Computed values

HSE06+D3 gives alpha-TaBiO4 (remark: of the electrons alone, at long wavelengths) a refr. index of 2.25 and a birefringence Δn of 0.0653.